Relaxed structures from a DFT study of these cases:
- an O vacancy with added H near the interface of amorphous La2O3 on amorphous SiO2
- an O vacancy near the interface of amorphous La2O3 on amorphous SiO2

They can include metastable forms and reference structures, such as a clean host or a free molecule. Learned potentials proposed many of the starting structures, and made any amorphous part.

A periodic cell (HLa36O123Si35, charge +1), relaxed in r2SCAN:
195
Lattice="11 0 0 0 11 0 0 0 26.0342" pbc="T T T"
O 4.521 5.776 0
La 4.886 10.455 0.028
Si 1.338 3.883 0.068
O 5.709 8.094 0.259
O 0.917 8.198 0.325
La 1.314 0.845 0.459
O 7.387 10.829 0.543
La 8.696 2.963 0.745
O 9.946 0.433 0.805
O 2.719 3.355 0.816
La 10.311 6.441 0.848
O 0.1 3.295 0.935
O 3.007 10.427 1.089
La 2.786 7.047 1.355
O 6.05 3.267 1.542
O 8.765 5.007 2.133
La 7.236 9.007 2.421
O 5.376 10.581 2.424
O 0.868 6.119 2.558
O 9.525 8.398 2.622
O 8.58 2.042 2.837
La 6.47 5.32 2.76
O 1.273 0.886 2.909
O 4.109 5.764 2.912
La 10.033 0.034 3.277
La 2.768 3.842 3.27
La 6.326 1.559 3.433
O 2.685 8.303 3.385
La 3.146 10.627 3.44
O 6.42 7.488 3.982
O 3.954 2.102 4.051
La 9.715 3.946 4.105
La 0.222 7.619 4.195
O 7.885 10.334 4.33
O 6.946 3.997 4.52
O 1.033 3.704 4.783
La 4.038 7.173 4.912
O 10.144 1.706 5.016
O 0.337 9.874 4.976
O 3.593 4.97 5.614
O 10.04 5.76 5.612
La 1.314 1.527 5.66
O 6.203 1.371 5.826
La 7.497 8.549 5.996
O 1.826 7.39 6.101
O 2.984 10.764 6.118
La 5.367 3.58 6.234
La 8.451 1.095 6.396
La 1.393 5.137 6.709
O 5.315 8.313 6.746
La 1.331 9.427 7.107
O 7.458 10.349 7.508
La 4.991 10.744 7.467
O 1.614 2.795 7.62
O 8.763 3.091 7.699
O 9.061 7.995 7.694
La 8.793 5.64 7.779
O 10.619 0.289 7.851
O 6.313 4.938 7.965
O 5.058 2.094 8.318
O 10.873 5.169 8.613
O 3.104 9.176 8.662
La 4.456 7.178 8.84
O 2.811 5.474 8.855
La 10.684 2.558 9.058
La 9.189 9.826 9.145
La 3.206 3.041 9.334
La 7.042 3.032 9.344
O 8.909 1.421 10.141
O 8.261 4.889 10.231
La 1.084 6.018 10.407
H 6.62 6.071 10.371
O 0.231 8.712 10.585
O 2.468 1.189 10.709
O 1.137 3.672 10.702
La 2.565 9.794 10.865
O 6.064 6.569 11.002
O 3.238 7.386 11.12
O 4.177 3.791 11.523
O 8.46 9.815 11.497
O 6.583 2.458 11.668
La 6.392 8.931 11.797
La 8.544 1.14 12.305
La 8.113 5.306 12.363
O 4.796 10.53 12.401
La 1.984 2.549 12.497
Si 5.386 3.193 12.454
O 10.619 6.216 12.688
La 10.28 8.756 12.711
La 4.16 6.09 12.763
O 0.074 1.412 13.103
O 1.551 9.674 13.135
O 5.95 4.481 13.246
O 1.925 5.03 13.176
O 8.937 3.326 13.318
O 4.587 2.072 13.377
O 8.159 7.609 13.379
Si 4.734 0.466 13.698
Si 0.575 5.604 13.856
O 5.662 7.631 13.853
O 9.54 10.659 14.097
O 3.35 0.193 14.5
Si 10.647 0.743 14.532
O 6.116 0.31 14.582
Si 7.09 7.715 14.612
Si 2.084 10.169 14.567
Si 9.524 3.457 14.812
O 10.795 4.489 14.758
O 0.981 6.846 14.882
O 0.908 0.038 15.307
O 10.006 2.012 15.383
O 3.534 6.298 15.411
O 2.592 8.859 15.392
O 7.281 9.103 15.432
O 8.308 4.069 15.716
O 7.406 6.529 15.673
Si 2.258 7.329 15.751
Si 6.681 10.518 15.902
O 5.655 4.696 16.207
Si 7.244 5.096 16.387
Si 4.241 5.361 16.604
O 7.803 0.384 16.686
O 5.42 10.288 16.888
O 3.111 4.257 16.958
O 2.089 7.272 17.36
O 0.955 2.862 17.746
O 4.485 6.369 17.848
Si 8.268 1.136 18.041
O 7.609 5.157 17.974
O 9.877 1.307 18.149
O 7.558 2.586 18.171
Si 2.368 3.507 18.189
Si 3.341 7.392 18.404
Si 5.169 9.873 18.426
O 3.91 8.881 18.487
O 3.39 2.352 18.66
Si 10.744 2.526 18.777
O 9.751 3.807 18.935
Si 8.131 3.927 18.895
O 6.517 9.151 19.014
O 4.812 0.198 19.284
O 7.818 0.346 19.367
O 1.954 4.533 19.383
Si 3.745 1.277 19.811
O 2.883 6.922 19.852
Si 7.581 9.895 19.997
O 0.368 2.16 20.235
O 9.03 9.199 20.226
O 2.41 0.5 20.289
O 7.58 4.05 20.407
Si 2.506 5.515 20.54
O 4.383 2.13 21.038
Si 1.085 0.984 21.1
O 3.84 4.792 21.091
O 0.318 8.194 21.198
O 0.015 10.79 21.188
Si 10.236 9.39 21.317
O 6.793 10.07 21.391
O 1.484 5.92 21.74
Si 4.377 3.506 21.884
Si 7.428 3.809 21.99
Si 1.325 7.473 22.248
O 2.849 8.087 22.248
O 5.857 3.832 22.406
O 1.619 1.521 22.535
O 8.014 2.363 22.469
O 8.12 5.009 22.804
O 9.522 9.367 22.757
Si 6.29 10.065 22.891
O 4.735 9.682 23.124
O 3.468 3.324 23.217
Si 3.857 8.352 23.463
O 6.38 0.537 23.557
Si 2.432 2.166 23.781
O 4.899 7.176 23.821
O 0.804 7.758 23.752
O 7.152 9.011 23.763
Si 7.56 1.635 23.857
Si 8.733 8.682 23.959
O 8.972 7.107 24.071
Si 8.29 5.642 24.279
O 8.806 0.836 24.539
O 1.324 2.944 24.703
O 0.952 10.337 24.729
O 3.356 1.307 24.796
O 3.023 8.648 24.839
O 6.987 2.683 24.915
Si 1.317 8.819 24.935
O 6.846 5.907 25.018
O 9.213 4.844 25.286
Si 5.516 6.817 25.308
O 9.177 9.297 25.387
La 4.864 3.501 25.672
O 1.344 5.46 25.903
Si 8.829 10.83 25.859

A periodic cell (HLa36O123Si35, net moment 1 μB), relaxed in r2SCAN:
195
Lattice="11 0 0 0 11 0 0 0 26.0342" pbc="T T T"
O 4.528 5.76 0.01
Si 1.338 3.898 0.064
La 4.893 10.431 0.094
O 5.692 8.082 0.292
O 0.918 8.203 0.35
La 1.318 0.871 0.453
O 7.387 10.816 0.599
O 9.951 0.436 0.809
La 8.699 2.982 0.789
O 2.706 3.353 0.826
O 0.095 3.293 0.907
La 10.296 6.446 0.905
O 3.001 10.466 1.102
La 2.789 7.036 1.391
O 6.062 3.252 1.532
O 8.752 4.964 2.208
La 7.222 8.973 2.538
O 5.356 10.555 2.48
O 0.878 6.117 2.604
O 9.488 8.269 2.554
La 6.422 5.31 2.773
O 1.264 0.938 2.894
O 8.544 2.001 2.851
O 4.075 5.714 2.933
La 10.048 0.035 3.262
La 2.653 3.831 3.315
La 6.295 1.557 3.399
O 2.768 8.31 3.364
La 3.06 10.611 3.496
O 4.026 2.236 4.112
O 6.412 7.442 4.071
La 0.093 7.529 4.235
La 9.557 3.901 4.28
O 7.952 10.194 4.435
O 6.907 3.954 4.507
O 0.952 3.695 4.891
O 0.384 9.838 4.862
O 10.105 1.628 4.988
La 4.008 7.176 4.961
O 3.588 4.945 5.63
O 9.887 5.801 5.641
O 6.21 1.284 5.798
La 1.226 1.49 5.827
O 1.765 7.352 6.04
O 2.954 10.795 6.052
La 5.303 3.492 6.162
La 7.52 8.464 6.152
La 8.495 0.986 6.428
La 1.47 5.121 6.766
O 5.187 8.251 6.855
La 0.96 9.312 7.061
La 4.969 10.789 7.304
O 9.637 8.315 7.366
O 8.763 3.145 7.49
O 7.405 10.283 7.579
O 10.661 0.367 7.687
O 1.562 2.81 7.716
La 8.916 5.755 7.895
H 3.562 8.698 7.864
O 6.191 4.893 8.071
O 4.997 2.017 8.22
O 2.994 9.141 8.525
O 10.967 5.261 8.618
O 2.946 5.348 8.878
La 4.935 6.655 9.009
La 10.583 2.739 9.113
La 7.063 2.928 9.202
La 9.253 9.838 9.223
La 3.203 2.939 9.379
O 8.875 1.333 9.992
O 8.608 4.441 10.077
La 1.23 5.98 10.493
O 0.296 9.056 10.488
O 1.161 3.638 10.718
O 2.552 1.138 10.816
La 2.568 9.749 10.879
O 5.995 6.543 11.18
O 3.143 7.328 11.187
O 6.54 2.459 11.516
O 4.139 3.792 11.536
O 8.442 9.938 11.51
La 6.46 8.79 11.753
La 8.075 5.406 12.02
La 8.532 1.207 12.233
Si 5.397 3.186 12.395
O 4.84 10.458 12.353
La 2.021 2.542 12.553
La 10.236 8.77 12.622
O 10.693 6.276 12.657
La 4.251 6.105 12.821
O 0.03 1.453 13.004
O 1.546 9.654 13.106
O 8.87 3.436 13.234
O 5.995 4.44 13.203
O 1.935 5.014 13.204
O 4.65 2.024 13.318
O 8.165 7.63 13.385
Si 4.763 0.413 13.629
Si 0.583 5.628 13.849
O 5.68 7.727 13.937
O 9.525 10.687 14.037
O 3.36 0.183 14.423
Si 10.618 0.791 14.442
Si 2.068 10.193 14.522
O 6.12 0.255 14.553
Si 7.131 7.74 14.642
Si 9.463 3.52 14.722
O 10.749 4.533 14.727
O 0.987 6.844 14.911
O 0.911 0.13 15.212
O 9.958 2.059 15.272
O 3.544 6.364 15.444
O 2.534 8.913 15.417
O 7.372 9.116 15.483
O 8.282 4.063 15.717
O 7.438 6.556 15.708
Si 2.245 7.371 15.766
Si 6.701 10.513 15.889
O 5.649 4.746 16.206
Si 7.249 5.114 16.38
Si 4.244 5.413 16.62
O 7.785 0.43 16.673
O 5.441 10.27 16.882
O 3.112 4.305 16.968
O 2.087 7.315 17.38
O 0.961 2.9 17.736
O 4.485 6.4 17.883
Si 8.271 1.16 18.025
O 7.602 5.164 17.978
O 9.881 1.342 18.104
O 7.55 2.598 18.196
Si 2.37 3.543 18.188
Si 3.337 7.427 18.423
Si 5.181 9.892 18.425
O 3.913 8.913 18.517
O 3.39 2.381 18.648
Si 10.745 2.549 18.756
O 9.753 3.826 18.936
Si 8.131 3.943 18.9
O 6.518 9.172 19.042
O 4.829 0.236 19.259
O 7.857 0.352 19.354
O 1.956 4.551 19.398
Si 3.757 1.306 19.794
O 2.867 6.952 19.868
Si 7.59 9.92 20.011
O 0.366 2.16 20.211
O 2.426 0.523 20.279
O 9.03 9.206 20.251
O 7.6 4.066 20.422
Si 2.511 5.538 20.55
O 4.395 2.161 21.02
Si 1.094 0.998 21.085
O 3.855 4.824 21.088
O 0.313 8.196 21.225
O 0.035 10.793 21.18
Si 10.242 9.402 21.336
O 6.807 10.129 21.405
O 1.49 5.927 21.758
Si 4.389 3.531 21.875
Si 7.441 3.814 22.002
Si 1.324 7.478 22.273
O 2.845 8.097 22.268
O 5.867 3.849 22.404
O 1.619 1.544 22.519
O 8.011 2.361 22.482
O 8.138 5.003 22.825
O 9.531 9.402 22.776
Si 6.285 10.094 22.901
O 4.734 9.69 23.113
O 3.472 3.343 23.199
Si 3.855 8.369 23.481
O 6.358 0.56 23.581
Si 2.434 2.19 23.768
O 4.892 7.19 23.841
O 0.807 7.756 23.777
O 7.151 9.037 23.764
Si 7.551 1.647 23.879
O 8.967 7.125 24.044
Si 8.732 8.702 23.966
Si 8.295 5.662 24.292
O 8.78 0.829 24.563
O 1.333 2.982 24.682
O 0.946 10.337 24.737
O 3.352 1.33 24.784
O 6.993 2.71 24.925
O 3.025 8.665 24.857
O 6.849 5.933 25.017
Si 1.315 8.823 24.962
O 9.206 4.88 25.32
Si 5.51 6.816 25.325
O 9.168 9.301 25.4
La 4.849 3.484 25.687
O 1.347 5.475 25.926
Si 8.815 10.827 25.89

A periodic cell (HLa36O123Si35, net moment 1 μB), relaxed in r2SCAN:
195
Lattice="11 0 0 0 11 0 0 0 26.0342" pbc="T T T"
Si 1.352 3.885 0.054
La 4.886 10.411 0.094
O 5.698 8.067 0.278
O 0.926 8.178 0.36
La 1.321 0.86 0.462
O 7.386 10.829 0.6
O 9.951 0.431 0.818
La 8.71 2.972 0.8
O 2.716 3.328 0.814
O 0.107 3.291 0.903
La 10.319 6.411 0.945
O 2.995 10.448 1.108
La 2.809 7.008 1.387
O 6.079 3.205 1.525
O 8.758 4.931 2.24
La 7.245 8.931 2.496
O 5.357 10.498 2.463
O 0.912 6.089 2.618
O 9.526 8.26 2.575
La 6.416 5.249 2.799
O 1.278 0.938 2.904
O 8.559 1.994 2.87
O 4.072 5.666 2.912
La 10.058 0.013 3.283
La 2.615 3.789 3.3
La 6.316 1.481 3.378
O 2.771 8.273 3.377
La 3.066 10.58 3.503
O 6.435 7.407 4.016
O 4.01 2.19 4.117
La 0.167 7.566 4.244
La 9.534 3.858 4.324
O 7.952 10.194 4.386
O 6.852 3.927 4.563
O 0.914 3.619 4.87
La 4.039 7.102 4.946
O 0.432 9.846 4.878
O 10.075 1.579 5.04
O 3.526 4.876 5.576
O 6.218 1.237 5.741
O 9.999 5.765 5.67
La 1.212 1.431 5.831
O 1.827 7.331 6.042
La 5.172 3.299 6.114
La 7.539 8.442 6.108
O 2.958 10.708 6.05
La 8.406 0.957 6.428
La 1.413 5.106 6.699
O 5.314 8.104 6.807
La 1.215 9.288 7.128
O 9.623 8.212 7.425
O 8.7 3.147 7.473
La 4.835 10.537 7.495
O 7.44 10.207 7.604
O 1.671 2.819 7.685
O 10.736 0.385 7.751
La 8.982 5.793 7.896
O 4.973 1.793 8.282
O 5.545 4.591 8.342
O 10.947 5.162 8.628
O 3.025 9.357 8.623
O 2.774 5.514 8.851
La 10.626 2.669 9.018
La 4.782 6.763 8.956
La 7.011 2.893 9.179
La 9.309 9.786 9.163
La 3.379 3.209 9.254
O 8.916 1.368 9.995
O 8.46 4.53 10.011
La 1.142 5.981 10.488
O 0.322 8.893 10.479
O 1.251 3.53 10.668
La 2.551 9.579 10.833
O 2.973 1.161 10.865
H 3.888 0.918 11.093
O 5.946 6.632 11.196
O 3.094 7.29 11.157
O 6.519 2.473 11.529
O 8.489 9.947 11.468
O 4.135 3.844 11.581
La 6.484 8.838 11.726
La 8.034 5.439 11.979
La 8.554 1.228 12.201
O 4.927 10.593 12.307
Si 5.406 3.229 12.418
La 2.051 2.683 12.584
La 10.221 8.766 12.627
O 10.657 6.281 12.678
La 4.27 6.153 12.816
O 0.117 1.486 12.983
O 1.519 9.635 13.115
O 8.9 3.468 13.195
O 6.015 4.488 13.209
O 1.912 5.052 13.193
O 4.649 2.086 13.365
O 8.148 7.651 13.377
Si 4.791 0.466 13.641
Si 0.563 5.657 13.866
O 5.664 7.796 13.936
O 9.563 10.725 13.985
O 3.374 0.171 14.38
Si 10.658 0.82 14.408
Si 2.071 10.197 14.507
O 6.126 0.294 14.581
Si 7.118 7.772 14.635
Si 9.463 3.539 14.695
O 10.761 4.542 14.74
O 0.983 6.866 14.922
O 0.933 0.154 15.204
O 9.964 2.075 15.23
O 3.543 6.375 15.442
O 2.543 8.929 15.419
O 7.391 9.143 15.473
O 8.274 4.081 15.681
O 7.411 6.578 15.697
Si 2.25 7.389 15.771
Si 6.709 10.529 15.901
O 5.647 4.751 16.2
Si 7.247 5.128 16.364
Si 4.245 5.421 16.617
O 7.795 0.438 16.687
O 5.448 10.266 16.886
O 3.112 4.313 16.961
O 2.095 7.329 17.384
O 0.972 2.901 17.736
O 4.489 6.405 17.88
Si 8.281 1.169 18.037
O 7.614 5.17 17.959
O 9.891 1.352 18.102
O 7.56 2.608 18.198
Si 2.38 3.548 18.186
Si 3.345 7.432 18.429
Si 5.191 9.895 18.431
O 3.924 8.916 18.529
O 3.407 2.391 18.643
Si 10.754 2.558 18.756
O 9.765 3.838 18.927
Si 8.142 3.957 18.894
O 6.532 9.181 19.045
O 4.84 0.244 19.257
O 7.871 0.363 19.367
O 1.965 4.555 19.396
Si 3.767 1.313 19.79
O 2.877 6.951 19.871
Si 7.597 9.93 20.021
O 0.37 2.167 20.213
O 2.432 0.532 20.265
O 9.033 9.211 20.265
O 7.617 4.08 20.418
Si 2.517 5.538 20.554
O 4.406 2.163 21.017
Si 1.102 1 21.081
O 3.858 4.822 21.095
O 0.314 8.196 21.233
O 0.045 10.794 21.175
Si 10.248 9.406 21.347
O 6.803 10.139 21.408
O 1.494 5.927 21.758
Si 4.402 3.53 21.878
Si 7.458 3.812 21.999
Si 1.327 7.476 22.279
O 2.845 8.101 22.269
O 5.882 3.855 22.395
O 1.633 1.538 22.514
O 8.016 2.35 22.468
O 8.168 4.986 22.83
O 9.544 9.413 22.79
Si 6.288 10.095 22.908
O 4.738 9.689 23.122
O 3.491 3.329 23.204
Si 3.858 8.365 23.482
O 6.366 0.561 23.589
Si 2.445 2.178 23.768
O 4.894 7.182 23.831
O 0.812 7.746 23.784
O 7.157 9.032 23.758
Si 7.565 1.647 23.875
O 8.977 7.123 24.031
Si 8.739 8.7 23.97
Si 8.312 5.659 24.294
O 8.791 0.825 24.562
O 1.339 2.972 24.672
O 3.356 1.312 24.783
O 0.945 10.319 24.753
O 7.018 2.721 24.914
O 3.03 8.655 24.861
O 6.859 5.927 24.999
Si 1.319 8.806 24.975
O 9.214 4.887 25.338
Si 5.517 6.802 25.311
O 9.157 9.296 25.411
La 4.866 3.463 25.687
O 1.367 5.462 25.924
Si 8.816 10.828 25.893
O 4.539 5.74 26.027

A periodic cell (HLa36O123Si35, net moment 1 μB), relaxed in r2SCAN:
195
Lattice="11 0 0 0 11 0 0 0 26.0342" pbc="T T T"
La 4.905 10.443 0.128
O 4.67 5.781 0.224
O 5.819 8.125 0.287
La 1.323 0.9 0.366
O 0.932 8.189 0.397
O 7.4 10.861 0.592
O 2.714 3.412 0.677
O 9.966 0.449 0.796
La 8.685 2.989 0.789
O 0.121 3.299 0.875
La 10.239 6.464 0.93
O 2.987 10.549 1.08
La 2.722 6.919 1.448
O 6.007 3.187 1.475
O 8.672 4.952 2.177
O 9.519 8.236 2.541
La 7.282 8.985 2.494
O 5.343 10.548 2.483
O 0.795 6.065 2.609
La 6.29 5.28 2.724
O 1.364 1.182 2.856
O 8.53 2.028 2.865
La 2.416 3.642 3.134
O 3.929 5.562 3.16
La 10.115 0.144 3.258
O 2.704 8.285 3.3
La 6.291 1.548 3.399
La 2.981 10.59 3.481
O 6.373 7.438 3.898
O 3.979 2.406 4.224
La 9.445 3.998 4.304
La 0.134 7.599 4.258
O 8.073 10.229 4.398
O 6.884 3.968 4.467
O 0.544 9.948 4.72
La 4.08 7.267 4.942
O 10.186 1.732 4.966
O 1.058 3.855 5.006
O 9.572 5.973 5.547
O 6.328 1.343 5.75
La 1.287 1.595 5.865
O 3.051 10.781 5.929
O 1.798 7.397 6.026
La 5.269 3.425 6.107
La 7.71 8.466 6.088
La 8.546 0.959 6.379
O 4.024 5.444 6.438
O 5.384 8.249 6.736
La 1.674 5.212 6.896
La 1.188 9.428 7.072
O 9.793 8.502 7.26
O 8.88 3.128 7.449
La 4.873 10.607 7.422
O 7.466 10.273 7.582
O 10.8 0.507 7.655
O 1.726 2.887 7.749
La 8.897 5.63 7.847
O 6.426 4.771 8.018
O 5.007 2.008 8.235
La 5.044 6.514 8.496
O 0.013 5.25 8.576
O 2.933 9.778 8.607
La 10.662 2.691 9.081
La 7.127 2.79 9.137
O 2.948 5.462 9.136
La 9.308 9.833 9.175
La 3.288 2.988 9.473
O 8.936 1.288 9.967
O 8.646 4.354 10.069
La 1.085 5.939 10.53
O 0.227 9.098 10.498
H 3.668 7.492 10.712
O 1.118 3.663 10.774
La 2.467 9.977 10.83
O 2.556 1.291 10.919
O 5.846 6.523 11.179
O 2.992 7.49 11.411
O 6.509 2.46 11.469
O 8.382 9.911 11.469
O 4.106 3.789 11.673
La 6.399 8.729 11.677
La 8.029 5.35 11.958
La 8.525 1.172 12.198
O 4.853 10.464 12.306
Si 5.407 3.145 12.43
La 10.185 8.77 12.609
La 1.978 2.618 12.654
O 10.652 6.277 12.691
La 4.298 6.013 12.903
O 0.004 1.439 12.987
O 1.446 9.642 13.121
O 8.85 3.42 13.211
O 6.039 4.393 13.233
O 1.914 5.065 13.247
O 8.123 7.582 13.334
O 4.693 1.991 13.367
Si 4.755 0.37 13.615
Si 0.543 5.645 13.889
O 5.657 7.704 13.942
O 9.493 10.683 14.02
O 3.325 0.152 14.367
Si 10.59 0.782 14.428
Si 2.018 10.184 14.508
O 6.087 0.177 14.562
Si 7.124 7.709 14.613
Si 9.427 3.503 14.704
O 10.723 4.509 14.728
O 0.929 6.841 14.972
O 0.887 0.149 15.213
O 9.924 2.046 15.256
O 2.494 8.92 15.421
O 3.51 6.378 15.469
O 7.396 9.075 15.46
O 8.238 4.029 15.699
O 7.434 6.53 15.687
Si 2.207 7.384 15.788
Si 6.691 10.449 15.886
O 5.61 4.762 16.198
Si 7.223 5.094 16.364
Si 4.214 5.428 16.641
O 7.755 0.387 16.674
O 5.441 10.172 16.885
O 3.085 4.318 16.982
O 2.065 7.34 17.404
O 0.945 2.898 17.72
O 4.457 6.407 17.909
Si 8.259 1.121 18.016
O 7.572 5.126 17.963
O 9.868 1.322 18.058
O 7.526 2.554 18.203
Si 2.351 3.533 18.191
Si 5.186 9.861 18.442
Si 3.309 7.434 18.451
O 3.38 2.367 18.622
O 3.9 8.911 18.579
Si 10.725 2.524 18.725
O 9.728 3.795 18.922
Si 8.106 3.909 18.889
O 6.517 9.143 19.073
O 4.852 0.24 19.231
O 7.892 0.306 19.354
O 1.94 4.516 19.424
Si 3.765 1.296 19.767
O 2.813 6.944 19.881
Si 7.6 9.89 20.032
O 0.348 2.113 20.172
O 2.44 0.504 20.251
O 9.028 9.157 20.292
O 7.579 4.048 20.413
Si 2.504 5.518 20.56
Si 1.095 0.965 21.045
O 4.4 2.163 20.989
O 3.888 4.837 21.045
O 0.057 10.744 21.154
O 0.326 8.149 21.266
Si 10.259 9.362 21.357
O 6.807 10.133 21.416
Si 4.394 3.536 21.839
O 1.505 5.882 21.794
Si 7.438 3.792 21.994
Si 1.338 7.433 22.317
O 2.866 8.037 22.319
O 5.863 3.833 22.41
O 1.608 1.536 22.471
O 7.999 2.33 22.457
O 8.147 4.978 22.815
O 9.569 9.391 22.807
Si 6.295 10.061 22.916
O 3.441 3.373 23.141
O 4.755 9.627 23.145
Si 3.864 8.321 23.539
O 6.365 0.526 23.603
Si 2.41 2.215 23.707
O 7.174 8.993 23.746
O 0.824 7.718 23.819
Si 7.564 1.62 23.864
O 4.864 7.121 23.944
Si 8.752 8.681 23.98
O 8.987 7.103 24.057
Si 8.316 5.634 24.284
O 8.803 0.806 24.535
O 1.279 3.002 24.592
O 3.323 1.361 24.726
O 0.937 10.296 24.742
O 7.019 2.699 24.9
O 3.035 8.655 24.905
O 6.867 5.895 25.011
Si 1.326 8.792 25.002
O 9.229 4.848 25.305
Si 5.574 6.819 25.403
O 9.155 9.29 25.422
La 4.881 3.502 25.608
O 1.304 5.505 25.867
Si 8.827 10.834 25.882
Si 1.305 3.926 25.997

A periodic cell (HLa36O123Si35, net moment 1 μB), relaxed in r2SCAN:
195
Lattice="11 0 0 0 11 0 0 0 26.0342" pbc="T T T"
O 4.556 5.742 0.029
Si 1.331 3.879 0.065
La 4.845 10.431 0.098
O 5.692 8.083 0.272
O 0.908 8.177 0.358
La 1.283 0.858 0.473
O 7.358 10.819 0.579
O 9.926 0.403 0.831
La 8.682 2.967 0.784
O 2.696 3.328 0.827
O 0.084 3.275 0.902
La 10.289 6.425 0.943
O 2.957 10.454 1.126
La 2.772 6.991 1.394
O 6.069 3.203 1.52
O 8.729 4.955 2.206
La 7.211 8.942 2.437
O 5.332 10.516 2.459
O 0.862 6.102 2.62
O 9.498 8.289 2.606
O 8.558 2.005 2.842
La 6.396 5.255 2.76
O 1.254 0.958 2.923
O 4.041 5.659 2.924
La 10.015 0.026 3.307
La 2.625 3.745 3.324
La 6.32 1.478 3.433
O 2.727 8.277 3.385
La 3.039 10.609 3.511
O 6.391 7.423 3.968
O 4.034 2.172 4.086
La 9.534 3.891 4.281
La 0.158 7.585 4.259
O 7.878 10.236 4.343
O 6.891 3.948 4.529
O 0.907 3.609 4.881
La 4.014 7.106 4.916
O 0.419 9.86 4.898
O 10.001 1.611 5.06
O 3.524 4.886 5.612
O 9.983 5.766 5.661
O 6.206 1.286 5.81
La 1.125 1.437 5.872
La 7.505 8.517 6.011
O 1.824 7.343 6.087
O 2.941 10.759 6.094
La 5.263 3.442 6.161
La 8.413 1.038 6.55
La 1.368 5.099 6.716
O 5.285 8.185 6.753
La 1.275 9.326 7.154
O 9.408 8.15 7.412
O 8.682 3.206 7.544
La 4.882 10.641 7.46
O 7.385 10.234 7.582
O 10.67 0.261 7.702
O 1.484 2.82 7.737
La 8.859 5.805 7.885
O 6.067 4.969 8.075
O 4.967 2.001 8.266
O 10.9 5.286 8.622
O 3.12 9.348 8.632
O 2.826 5.434 8.833
La 4.656 6.878 8.799
La 9.257 9.748 9.139
La 10.523 2.812 9.164
La 6.965 3.066 9.242
La 3.164 2.997 9.35
O 8.825 1.357 9.945
O 8.624 4.445 10.165
La 1.165 6.067 10.443
H 6.825 6.775 10.359
O 0.341 8.885 10.467
O 1.135 3.709 10.737
O 2.549 1.206 10.81
La 2.601 9.79 10.839
O 6.102 6.485 11.025
O 3.247 7.327 11.112
O 4.163 3.816 11.527
O 8.469 9.94 11.482
O 6.549 2.457 11.56
La 6.493 8.881 11.763
La 8.209 5.367 12.133
La 8.555 1.212 12.174
O 4.904 10.545 12.328
Si 5.409 3.214 12.408
La 2.019 2.576 12.542
La 10.254 8.77 12.604
O 10.695 6.257 12.689
La 4.224 6.103 12.775
O 0.053 1.442 13.005
O 1.544 9.611 13.104
O 6.013 4.493 13.181
O 1.978 5.052 13.226
O 8.92 3.393 13.268
O 4.645 2.081 13.355
O 8.187 7.64 13.384
Si 4.775 0.465 13.629
Si 0.613 5.629 13.874
O 5.697 7.691 13.865
O 9.528 10.683 14.02
O 3.357 0.18 14.376
Si 10.631 0.771 14.436
Si 2.078 10.173 14.504
O 6.111 0.292 14.576
Si 7.129 7.731 14.618
O 10.799 4.505 14.738
Si 9.51 3.491 14.757
O 0.998 6.846 14.934
O 0.918 0.096 15.205
O 10 2.034 15.303
O 3.568 6.357 15.435
O 2.576 8.907 15.407
O 7.327 9.114 15.454
O 8.319 4.071 15.719
O 7.428 6.549 15.69
Si 2.274 7.37 15.768
Si 6.691 10.519 15.892
O 5.666 4.725 16.203
Si 7.263 5.108 16.377
Si 4.261 5.4 16.613
O 7.793 0.407 16.684
O 5.432 10.273 16.884
O 3.123 4.298 16.962
O 2.114 7.311 17.38
O 0.973 2.885 17.736
O 4.506 6.387 17.876
Si 8.279 1.15 18.031
O 7.616 5.162 17.973
O 9.89 1.329 18.113
O 7.564 2.595 18.182
Si 2.38 3.538 18.186
Si 3.361 7.412 18.428
Si 5.188 9.889 18.429
O 3.93 8.9 18.526
O 3.403 2.383 18.655
Si 10.756 2.54 18.757
O 9.765 3.82 18.926
Si 8.144 3.937 18.895
O 6.532 9.174 19.032
O 4.833 0.231 19.261
O 7.859 0.358 19.367
O 1.958 4.553 19.387
Si 3.762 1.3 19.798
O 2.892 6.936 19.872
Si 7.589 9.922 20.017
O 0.374 2.159 20.215
O 2.428 0.517 20.273
O 9.026 9.206 20.264
O 7.614 4.053 20.417
Si 2.509 5.527 20.552
O 4.401 2.143 21.029
Si 1.099 0.991 21.086
O 3.839 4.798 21.101
O 0.305 8.191 21.232
O 0.037 10.789 21.175
Si 10.24 9.403 21.345
O 6.787 10.125 21.4
O 1.482 5.923 21.751
Si 4.392 3.513 21.886
Si 7.449 3.798 21.999
Si 1.316 7.471 22.278
O 2.835 8.093 22.271
O 5.873 3.848 22.392
O 1.627 1.528 22.521
O 8.007 2.338 22.471
O 8.155 4.978 22.825
O 9.536 9.415 22.789
Si 6.279 10.077 22.902
O 4.728 9.675 23.121
O 3.489 3.312 23.217
Si 3.843 8.358 23.488
O 6.362 0.54 23.586
O 7.148 9.005 23.741
Si 2.434 2.167 23.779
O 4.867 7.167 23.846
O 0.802 7.743 23.782
Si 7.55 1.634 23.875
O 8.983 7.114 24.014
Si 8.73 8.688 23.961
Si 8.307 5.656 24.286
O 8.783 0.826 24.569
O 1.33 2.967 24.68
O 3.339 1.298 24.798
O 0.922 10.319 24.754
O 6.988 2.708 24.907
O 3.014 8.662 24.863
O 6.86 5.944 24.997
Si 1.302 8.807 24.974
O 9.208 4.881 25.328
Si 5.513 6.806 25.32
O 9.135 9.283 25.407
La 4.846 3.457 25.7
O 1.345 5.457 25.934
Si 8.797 10.817 25.891
